Computed values

TiHfB4 [P6/mmm, No. 191] (uniaxial strain ∥ [0001]: +2.4%) was studied in DFT-r2SCAN, where its wavenumber of the lowest-lying optical phonon at the Brillouin zone centre (negative if imaginary) equals 213.4 1/cm.
sodium chromite (NaCrO2) [C2/m, No. 12] (uniaxial strain ∥ [001]: +1.5%) was studied in MACE-MPA-0 (machine-learned potential), where its volume equals 11.0 A^3/atom.
RbAlSiO4 [P63] (-3% uniaxial strain along [11-20]) was studied in HSE06@PBE, where its computed smallest direct gap equals 6.387 eV.
Experimentally, Nb2CSn (P63/mmc) has a band gap of 0 eV (a metal, no gap). Within DFT-PBEsol, Nb2CSn MAX phase [P63/mmc] is found to have a computed band gap E_g of 0.00 eV.
B5Al3N8 [P3m1] was studied in MACE-MPA-0 (machine-learned potential), where its ΔH_f equals -0.94 eV per atom.
Within PET-OMat-S (machine-learned potential), Co3Ru2Si10 [R-3m, No. 166] is found to have a K_0 of 155 GPa.
CaCsI2Br [Pmmm, No. 47] ((001) biaxial strain, ε = -2%) was studied in HSE06@PBE, where its computed smallest direct gap equals 4.871 eV.
Within MACE-MPA-0 (machine-learned potential), SnHfO4 [R-3m, No. 166] is found to have a volume of 11.0 A^3/atom.